DFT results

Within GFN1-xTB (tight binding), moissanite-6H (carborundum) (initial structure: P63mc) is found to have an energy relative to the R3m phase of -0.89 meV atom⁻¹.